{"formula": "monoclinic Pb₆Se₅Te(010) surface", "sg": "C2/m, no. 12", "case": "19.6 Å thick layer", "xc": "HISS", "calculated band gap [eV]": 0.8}
{"formula": "tetragonal CrAl(001) surface", "sg": "P4/nmm, no. 129", "case": "11.6 Å thick layer", "xc": "HSEsol", "calculated band gap [eV]": 0.0}
{"formula": "Sc4CoRh5Sn4", "sg": "Pm", "xc": "HSE06 hybrid DFT", "calculated band gap [eV]": 0.0}
{"formula": "CdHgS2", "sg": "P4/mmm", "xc": "WC", "calculated band gap [eV]": 0.0}